In3AlNSb3 (P3m1, trigonal) by MACE-MPA-0 (machine-learned potential) -> lowest optical phonon at the zone centre (negative if imaginary) 24.30 cm⁻¹
Fe2Pt3Co7 (C2/m, monoclinic) by r2SCAN -> magnetic moment 1.7 μB per atom
WIn2OF5 (I4mm, tetragonal) by LDA -> density of states within about 0.2 eV of the Fermi level 0.602 states/eV per atom
Mn4FePtPd4 (P4mm) by PBEsol (remark: not the ground state; without LO-TO splitting) -> highest zone-center phonon 284 cm⁻¹